Ca2YS3 (P-3m1) by PET-OMat-S (machine-learned potential) -> compression modulus 68 GPa